amorphous In-Ga-Zn oxide (In:Ga:Zn = 1:3:6), Zn atom (bonded to 4 O; to 5 O without the defect; 2.69 Å from the defect) at interstitial H (charge -1; as a hydroxyl; nearest metals Ga at 2.5 Å, Zn at 2.7 Å, Ga at 2.8 Å, Zn at 2.9 Å and In at 2.9 Å) by r²SCAN (remark: such values missed their lab check; a learned potential made the glass; metals trap two of the electrons, and in HSE06 such forms are almost never as stable as charge +1; includes a lasting rearrangement of the glass) => quadrupole coupling C_Q of ⁶⁷Zn -26.0 MHz, field-gradient asymmetry η 0.71